Crystal & Method & Remark & E$_{th}$ (thermochemical, 0 K) [eV] \\
\hline
gas-phase dissociative electron attachment e⁻ + MgCpH → MgCp⁻ + H & CCSD(T)//ωB97X-D3(BJ) & not checked against measurements & 2.07 \\